Calculated properties

## ceria (cerium dioxide), +1.5% biaxial strain parallel to (001)
PBEsol results
hole eff. mass (directional harmonic avg.): 1.395 m_0
strain energy per atom: 6.662 meV per atom
mean in-plane stress σ∥ (positive = tensile): 5.751 GPa

## 2H-LiNbS2, at a pressure of 6 GPa
TASK results
hole eff. mass (directional harmonic avg.): 0.480 m_0

## KH [Fm-3m], on the lattice of RbH
rSCAN results
remark: doubtful
hole eff. mass (directional harmonic avg.): 1.621 m_0

## tetragonal Al2 B1 Ga1 N4 [I-42m, #121], under biaxial strain of +1.6% in the (100) plane, other dimensions fixed
PBEsol results
hole eff. mass (directional harmonic avg.): 0.573 m_0
strain energy per atom: 7.085 meV per atom
mean in-plane stress σ∥ (positive = tensile): 7.795 GPa

## rhombohedral As1 B1 Ga1 Sb1 [R3m, #160]
PBEsol+SOC results
hole eff. mass (directional harmonic avg.): 0.130 m_0

## trigonal Al2 O7 Rb2 Sb2 [P-3m1, #164]
PBEsol results
remark: doubtful
hole eff. mass (directional harmonic avg.): 3.706 m_0

## 3R-silver indium oxide
PBEsol results
remark: doubtful: the gap is so narrow that the bands may be inverted
hole eff. mass (directional harmonic avg.): 0.852 m_0

## cubic Cl1 I7 Li8 [Fm-3m, #225]
PBE results
hole eff. mass (directional harmonic avg.): 0.683 m_0

## rhombohedral Al1 As1 B1 N1 [R3m, #160]
rev-vdW-DF2 results
hole eff. mass (directional harmonic avg.): 0.310 m_0
Hill-averaged shear modulus GH: 103.7 GPa
Young's modulus (Voigt–Reuss–Hill average): 252.2 GPa
elastic constant C11: 331.5 GPa
elastic constant C12: 67.60 GPa

## zinc blende cadmium selenide [F-43m, #216]
LDA results
hole eff. mass (directional harmonic avg.): 0.133 m_0
experiment: CdSe (P63mc): hole mass = 0.6 m_e

## antifluorite sodium sulphide
PBE results
remark: doubtful
hole eff. mass (directional harmonic avg.): 0.986 m_0

## NaCl-type calcium selenide, ε_[001] = +2.25%, uniaxial
PBEsol results
hole eff. mass (directional harmonic avg.): 0.381 m_0
Hill-averaged shear modulus GH: 33.52 GPa
Young's modulus (Voigt–Reuss–Hill average): 81.76 GPa
strain energy per atom: 4.011 meV per atom
uniaxial tensile stress (negative in compression): 2.217 GPa

## trigonal C2 Si1 Zr1 [P3m1, #156]
TASK results
remark: doubtful
hole eff. mass (directional harmonic avg.): 0.361 m_0

## scheelite-type lead(II) molybdate
LDA results
hole eff. mass (directional harmonic avg.): 1.219 m_0

## cubic Li8 O3 Se1 [Pm-3m, #221]
RPBE results
remark: doubtful
hole eff. mass (directional harmonic avg.): 0.940 m_0

## ScAlAs2 [P-4m2]
PBE results
hole eff. mass (directional harmonic avg.): 0.892 m_0

## zinc-blende ZnS [F-43m], at 12 GPa
PBEsol+D3 results
hole eff. mass (directional harmonic avg.): 0.369 m_0
experiment: ZnS (zincblende, F-43m) at ambient pressure: hole mass = 0.59 m_e (300 K)

## InAlP2 [P-4m2], on the lattice of GaAlP2
GLLB-SC results
hole eff. mass (directional harmonic avg.): 0.325 m_0

## rock salt calcium sulphide, -0.75% biaxial strain parallel to (001)
PBEsol results
hole eff. mass (directional harmonic avg.): 0.469 m_0
Hill-averaged shear modulus GH: 43.27 GPa
Young's modulus (Voigt–Reuss–Hill average): 106.2 GPa
strain energy per atom: 1.268 meV per atom
mean in-plane stress σ∥ (positive = tensile): -1.218 GPa

## rhombohedral octalithium plumbate (Li8PbO6) [R-3, #148]
PBEsol results
remark: doubtful
hole eff. mass (directional harmonic avg.): 1.523 m_0

## CdCl2-type cadmium(II) bromide [R-3m, #166], uniaxial [11-20] strain of +4.5%, laterally clamped
r2SCAN+D3(BJ) results
remark: doubtful
hole eff. mass (directional harmonic avg.): 1.346 m_0

## tetragonal Hf1 O8 Si2 Zr1 [I-4m2, #119]
PBE results
hole eff. mass (directional harmonic avg.): 2.423 m_0

## zinc-blende SiGe [F-43m]
GLLB-SC results
hole eff. mass (directional harmonic avg.): 0.167 m_0

## AlBN2 [P-4m2], +3% shear strain between [001] and [100]
TPSS results
remark: doubtful
hole eff. mass (directional harmonic avg.): 1.379 m_0

## perovskite potassium magnesium trifluoride [Pm-3m, #221], at a pressure of 9 GPa
PBEsol results
remark: doubtful
hole eff. mass (directional harmonic avg.): 2.228 m_0

## tetragonal Al2 Ga1 N3 [I4/mmm, #139]
PBEsol results
hole eff. mass (directional harmonic avg.): 0.731 m_0
Hill-averaged shear modulus GH: 195.6 GPa
Young's modulus (Voigt–Reuss–Hill average): 466.7 GPa
elastic constant C11: 569.5 GPa
elastic constant C12: 21.11 GPa

## cubic magnesia (MgO) [Fm-3m, #225], ε_[001] = +0.8%, uniaxial
PBE+D3 results
hole eff. mass (directional harmonic avg.): 0.869 m_0

## trigonal C2 Hf1 Si1 [P3m1, #156]
AM05 results
hole eff. mass (directional harmonic avg.): 0.911 m_0

## rhombohedral In1 N2 Sc1 [R-3m, #166]
PW91 results
hole eff. mass (directional harmonic avg.): 0.421 m_0

## tetragonal Al2 As1 P1 [P-4m2, #115]
PBEsol results
hole eff. mass (directional harmonic avg.): 0.281 m_0
Hill-averaged shear modulus GH: 42.74 GPa
Young's modulus (Voigt–Reuss–Hill average): 108.7 GPa
elastic constant C11: 145.1 GPa
elastic constant C12: 33.49 GPa

## tetragonal Ga1 N2 Y1 [P-4m2, #115], under biaxial strain of +1.5% in the (110) plane, other dimensions fixed
PW91 results
hole eff. mass (directional harmonic avg.): 1.553 m_0
strain energy per atom: 5.348 meV per atom
mean in-plane stress σ∥ (positive = tensile): 3.687 GPa

## vacancy-ordered double perovskite cesium tin(IV) chloride, at a pressure of 6 GPa
LDA results
remark: doubtful
hole eff. mass (directional harmonic avg.): 1.009 m_0